{"compound": "Au2Rh7La3", "space_group": "C2/m", "system": "neutral vacant Rh site (6-fold site), 36-site supercell", "method": "r²SCAN", "electronic density of states near the Fermi level (within about 0.4 eV) [states/eV per atom]": 0.739}
{"compound": "BiHg4Ba4K4Sb3", "space_group": "P-43m", "method": "GGA-PBEsol", "calculated E_gap [eV]": 0.73}
{"compound": "chalcopyrite GaAgSe2", "space_group": "I-42d", "system": "Sn dopant on a Ga site, 1 out of 8", "method": "HSE06", "calculated widest DOS gap near the Fermi level E_F [eV]": 0.857, "calculated electronic gap between occupied and empty levels [eV]": 0.000, "expt.": "undoped GaAgSe2 (chalcopyrite, I-42d): band gap 1.8 eV (298 K)"}
{"compound": "BaCaZn2Sn2", "space_group": "P-3m1", "system": "(11-20) surface, 4.7 Å film", "method": "HSE06", "remark": "doubtful", "calculated lowest direct band-gap energy E_dir [eV]": 0.345}
{"compound": "L12 Ni3Pt", "space_group": "Pm-3m", "system": "Ir dopant on a Ni site, 1 out of 24", "method": "r²SCAN", "electronic density of states near the Fermi level (within about 0.4 eV) [states/eV per atom]": 1.139, "spin polarization around the Fermi energy [%]": -66.65, "maximum local spin moment [μ_B]": 0.903}
{"compound": "CdPb2SSe2", "space_group": "I4mm", "method": "r2SCAN+SOC", "remark": "doubtful: it includes the strain energy of another functional's geometry", "E_form [eV atom⁻¹]": -0.58}
{"compound": "CdGe2O5", "space_group": "P-1", "system": "Au substituting for Cd, 1 in 4", "method": "HSE06", "remark": "doubtful: it includes the strain energy of another functional's geometry", "substitution energy E_sub [eV]": 4.00}
{"compound": "Al3In2Sb5", "space_group": "I-4m2", "system": "neutral vacant In site, 30-atom simulation cell, with respect to the elemental phases", "method": "MACE-MPA-0 (machine-learned potential)", "formation energy [eV]": 1.53}
{"compound": "NiB", "space_group": "I41/amd", "method": "TM", "remark": "doubtful: it includes the strain energy of another functional's geometry", "E_form [eV atom⁻¹]": -0.30, "expt.": "NiB (orthorhombic, Cmcm): formation enthalpy -46.4 kJ/mol (298 K)"}
{"compound": "Nb3B4", "space_group": "Immm", "system": "(010) face, 4.9 Å thick film", "method": "r²SCAN", "electronic density of states near the Fermi level (within about 0.2 eV) [states/eV per atom]": 0.652}
{"compound": "HfY5P6", "space_group": "C2/m", "method": "r²SCAN", "E_form [eV atom⁻¹]": -1.81}
{"compound": "CdBaS2", "space_group": "Pnma", "system": "(001) face, 6.9 Å thick film", "method": "LDA", "ionization energy [eV]": 6.08}
{"compound": "ZnKP", "space_group": "P-6m2", "system": "(11-20) face, 8.1 Å thick film", "method": "HSE06", "conduction band minimum below the vacuum level [eV]": 2.01}
{"compound": "Co2Sc5As", "space_group": "Fmmm", "system": "neutral vacant Co site, 32-atom simulation cell, with respect to the elemental phases", "method": "MACE-MPA-0 (machine-learned potential)", "formation energy [eV]": 1.21}
{"compound": "Ni4Rh3", "system": "thin (001)-oriented layer, around 12 Å thick, {100} surface in the parent cubic setting, substitutional Ir on the outermost Rh sites", "method": "PBEsol+DMFT", "max. long-lived d moment (PM state) [μ_B]": 0.275, "maximum instantaneous local moment of a d shell [μ_B]": 1.240, "quasiparticle mass renormalization": 1.534}
{"compound": "Ni2PtRh5", "space_group": "Cm", "method": "GGA-PBEsol", "net spin moment [μB per atom]": 0.32}